Simulation summary

Zr2Co3Ge4 (zirconium cobalt germanide) (Cmce)
functional: DFT-r2SCAN
theoretical density: 8.28 g/cm3
signed distance to the hull of all other phases (positive above): 20 meV per atom
E_coh: 5.04 eV/atom
N(E_F): 0.54 per eV per atom